Relaxed structures from a DFT study of a recoiling W atom in WS2; 2H polytype, bonded to 6 S, 150-atom cell at 0 K, at r2SCAN+rVV10's lattice, 48° from pointing at a bonded neighbour, on a line that passes 0.2 Å from the S atom 4.7 Å ahead

They can include metastable forms, forms that only their symmetry keeps from distorting, and reference structures, such as a clean host or a free molecule. Many lattices were held, and may come from another functional. Learned potentials proposed many of the starting structures, and made any amorphous part.

A supercell after a recoil (100 S and 50 W atoms), relaxed in r2SCAN:
150
Lattice="6.3462 5.4959 -12.4532 1.5865 8.2439 12.4532 15.8654 0 0" pbc="T T T"
S 11.08 6.421 -10.751
S 14.254 6.415 -10.788
S 17.418 6.42 -10.784
S 20.606 6.425 -10.673
S 7.829 6.465 -10.52
W 7.952 4.566 -9.175
W 11.102 4.578 -9.197
W 14.258 4.584 -9.223
W 17.417 4.58 -9.22
W 20.573 4.558 -9.216
W 9.535 7.313 -9.171
W 12.687 7.337 -9.216
W 15.83 7.334 -9.227
W 18.969 7.333 -9.227
S 18.981 3.628 -7.659
S 15.839 3.665 -7.66
S 14.264 6.415 -7.661
S 17.38 6.412 -7.659
S 6.318 3.648 -7.644
S 9.544 3.615 -7.633
S 12.689 3.662 -7.65
S 11.158 6.408 -7.633
S 20.354 6.279 -7.515
S 8.262 6.22 -7.338
W 6.36 7.32 -6.941
S 6.375 7.323 -4.593
S 4.753 4.562 -4.542
S 7.941 4.561 -4.531
S 11.113 4.583 -4.526
S 14.279 4.585 -4.524
S 17.446 4.581 -4.535
S 9.545 7.341 -4.529
S 12.699 7.335 -4.523
S 15.858 7.334 -4.529
S 19.019 7.336 -4.545
S 7.952 10.1 -4.537
S 11.111 10.084 -4.524
S 14.279 10.082 -4.527
S 17.448 10.085 -4.534
S 20.615 10.1 -4.542
W 3.17 3.665 -2.973
W 6.347 3.669 -2.972
W 9.525 3.662 -2.968
W 12.697 3.668 -2.963
W 15.867 3.668 -2.966
W 4.746 6.406 -3.007
W 7.96 6.403 -2.987
W 11.114 6.417 -2.965
W 14.281 6.415 -2.963
W 17.449 6.415 -2.976
W 6.351 9.186 -3.003
W 9.522 9.165 -2.967
W 12.696 9.166 -2.963
W 15.867 9.165 -2.969
W 19.043 9.164 -2.981
S 6.347 7.333 -1.471
S 3.172 1.839 -1.404
S 6.347 1.841 -1.409
S 9.522 1.834 -1.405
S 12.699 1.835 -1.4
S 15.869 1.839 -1.4
S 4.756 4.594 -1.422
S 7.936 4.585 -1.412
S 11.107 4.583 -1.404
S 14.284 4.582 -1.4
S 17.453 4.586 -1.408
S 9.52 7.33 -1.409
S 12.696 7.333 -1.403
S 15.871 7.332 -1.409
S 19.048 7.328 -1.427
S 7.925 10.081 -1.417
S 11.105 10.082 -1.405
S 14.284 10.082 -1.406
S 17.461 10.078 -1.416
S 20.634 10.078 -1.425
S 3.121 3.641 1.716
S 6.318 3.671 1.67
S 9.498 3.675 1.663
S 12.69 3.663 1.686
S 4.742 6.41 1.668
S 7.913 6.419 1.665
S 11.086 6.419 1.666
S 14.255 6.428 1.677
S 17.437 6.421 1.686
S 6.335 9.169 1.665
S 9.498 9.172 1.669
S 12.676 9.172 1.667
S 15.845 9.17 1.669
S 19.016 9.166 1.662
S 11.084 11.918 1.701
S 14.258 11.916 1.674
S 17.427 11.913 1.666
S 20.601 11.907 1.676
S 7.926 11.956 1.71
S 15.838 3.648 1.811
W 4.742 4.589 3.242
W 7.911 4.587 3.225
W 11.077 4.592 3.231
W 14.238 4.629 3.235
W 17.438 4.625 3.25
W 6.327 7.335 3.225
W 9.499 7.337 3.226
W 12.667 7.348 3.231
W 19.029 7.347 3.231
W 15.845 7.351 3.24
W 7.913 10.08 3.238
W 11.093 10.069 3.237
W 14.263 10.086 3.232
W 17.431 10.084 3.227
W 20.599 10.069 3.227
S 3.173 3.689 4.816
S 6.336 3.676 4.794
S 9.49 3.674 4.787
S 12.647 3.682 4.794
S 4.749 6.427 4.793
S 7.913 6.419 4.785
S 11.079 6.424 4.788
S 14.24 6.468 4.801
S 17.453 6.474 4.802
S 6.324 9.158 4.79
S 9.498 9.157 4.793
S 12.679 9.167 4.795
S 15.849 9.179 4.796
S 19.018 9.169 4.791
S 15.843 3.978 4.977
S 3.18 7.338 7.927
S 6.348 7.333 7.928
S 9.52 7.333 7.924
S 12.692 7.34 7.923
S 15.871 7.342 7.922
S 4.758 10.075 7.925
S 7.935 10.076 7.925
S 11.111 10.075 7.927
S 14.283 10.082 7.929
S 17.454 10.081 7.926
W 1.592 6.424 9.484
W 4.762 6.42 9.49
W 7.936 6.418 9.487
W 11.109 6.419 9.483
W 14.283 6.423 9.479
W 3.174 9.167 9.489
W 6.346 9.165 9.487
W 9.522 9.163 9.486
W 12.698 9.166 9.489
W 15.871 9.167 9.489
S 6.349 7.336 11.049
S 9.524 7.332 11.046
S 12.697 7.332 11.045
S 15.868 7.335 11.048
S 3.175 7.339 11.052

A supercell after a recoil (100 S and 50 W atoms), relaxed in r2SCAN:
150
Lattice="6.3462 5.4959 -12.4532 1.5865 8.2439 12.4532 15.8654 0 0" pbc="T T T"
S 11.103 6.422 -10.766
S 14.271 6.417 -10.787
S 17.442 6.421 -10.762
S 7.875 6.463 -10.574
S 20.684 6.468 -10.541
W 7.956 4.57 -9.182
W 11.113 4.583 -9.205
W 14.272 4.585 -9.222
W 17.429 4.58 -9.203
W 20.583 4.569 -9.169
W 9.557 7.329 -9.201
W 12.699 7.337 -9.219
W 15.842 7.338 -9.219
W 18.988 7.315 -9.189
S 12.697 3.663 -7.655
S 15.845 3.662 -7.654
S 14.271 6.417 -7.659
S 6.341 3.64 -7.63
S 9.553 3.622 -7.642
S 18.985 3.614 -7.639
S 11.156 6.414 -7.642
S 17.378 6.41 -7.638
S 8.228 6.247 -7.402
S 20.282 6.224 -7.356
W 6.326 7.302 -6.941
S 6.329 7.296 -4.593
S 4.745 4.555 -4.531
S 7.932 4.556 -4.538
S 11.108 4.577 -4.535
S 14.275 4.58 -4.527
S 17.441 4.577 -4.528
S 9.536 7.332 -4.539
S 12.696 7.331 -4.531
S 15.855 7.329 -4.528
S 19.008 7.331 -4.531
S 7.942 10.092 -4.549
S 11.108 10.081 -4.535
S 14.276 10.078 -4.533
S 17.443 10.079 -4.534
S 20.608 10.09 -4.547
W 3.162 3.658 -2.966
W 6.341 3.664 -2.97
W 9.519 3.66 -2.975
W 12.69 3.663 -2.969
W 15.86 3.662 -2.964
W 4.731 6.393 -2.989
W 7.946 6.397 -3
W 11.108 6.412 -2.976
W 14.274 6.411 -2.967
W 17.439 6.41 -2.967
W 6.344 9.174 -3.011
W 9.515 9.161 -2.982
W 12.69 9.162 -2.972
W 15.86 9.162 -2.97
W 19.034 9.161 -2.978
S 6.342 7.327 -1.471
S 3.165 1.827 -1.402
S 6.344 1.833 -1.409
S 9.519 1.832 -1.411
S 12.694 1.83 -1.406
S 15.86 1.83 -1.403
S 4.751 4.581 -1.41
S 7.932 4.586 -1.418
S 11.101 4.581 -1.412
S 14.274 4.579 -1.403
S 17.443 4.579 -1.402
S 9.511 7.325 -1.425
S 12.687 7.33 -1.411
S 15.858 7.331 -1.407
S 19.034 7.327 -1.416
S 7.92 10.074 -1.43
S 11.097 10.076 -1.416
S 14.275 10.079 -1.41
S 17.453 10.078 -1.415
S 20.633 10.074 -1.43
S 12.705 3.642 1.695
S 3.154 3.65 1.69
S 6.339 3.673 1.666
S 9.515 3.672 1.666
S 15.859 3.7 1.729
S 4.758 6.417 1.662
S 7.927 6.421 1.662
S 11.098 6.416 1.662
S 14.267 6.437 1.666
S 17.453 6.436 1.663
S 6.347 9.175 1.666
S 9.508 9.176 1.665
S 12.686 9.176 1.662
S 15.859 9.177 1.663
S 19.031 9.175 1.659
S 11.092 11.922 1.697
S 14.271 11.919 1.671
S 17.445 11.919 1.67
S 20.627 11.923 1.699
S 7.922 11.968 1.722
W 4.76 4.593 3.232
W 7.927 4.59 3.224
W 11.094 4.591 3.233
W 14.257 4.634 3.215
W 17.471 4.634 3.217
W 6.341 7.338 3.222
W 9.513 7.338 3.222
W 12.678 7.351 3.225
W 15.859 7.355 3.228
W 19.039 7.352 3.223
W 7.927 10.083 3.239
W 11.104 10.072 3.232
W 14.273 10.087 3.227
W 17.443 10.087 3.225
W 20.613 10.07 3.231
S 3.185 3.694 4.797
S 6.348 3.68 4.789
S 9.505 3.68 4.789
S 12.673 3.691 4.796
S 4.76 6.43 4.785
S 7.927 6.423 4.782
S 11.093 6.427 4.786
S 14.256 6.467 4.787
S 17.464 6.468 4.787
S 6.339 9.157 4.79
S 9.515 9.156 4.791
S 12.689 9.168 4.79
S 15.859 9.178 4.79
S 19.027 9.168 4.788
S 15.863 3.922 4.869
S 3.174 7.336 7.92
S 6.343 7.33 7.923
S 9.516 7.329 7.922
S 12.688 7.334 7.918
S 15.865 7.336 7.913
S 4.753 10.072 7.927
S 7.928 10.073 7.924
S 11.105 10.071 7.921
S 14.278 10.078 7.922
S 17.449 10.079 7.923
W 1.585 6.418 9.474
W 4.755 6.415 9.482
W 7.93 6.413 9.482
W 11.105 6.415 9.48
W 14.278 6.417 9.473
W 3.167 9.161 9.486
W 6.342 9.159 9.487
W 9.518 9.16 9.483
W 12.694 9.161 9.483
W 15.865 9.161 9.482
S 3.167 7.33 11.045
S 6.342 7.327 11.045
S 9.518 7.328 11.042
S 12.696 7.327 11.039
S 15.864 7.329 11.041
